Simulation summary

crystal, functional, calculated band gap [eV]
β-germanium nitride, HSE06@PBE, 3.60